Computed values

crystal; symmetry; method; remark; energy of mixing ΔE_mix (reference states: ZnSe and ZnS, both in space group F-43m) [meV per atom]
Zn₃Se₂S; Imm2, orthorhombic; BLYP; -; 5.524
ordered ZnSe₀.₅S₀.₅; P-4m2, tetragonal; Stillinger-Weber (force field); -; 10.14
ordered ZnSe₀.₂₅S₀.₇₅; P-43m, cubic; LDA; doubtful: it includes the strain energy of another functional's geometry; 7.768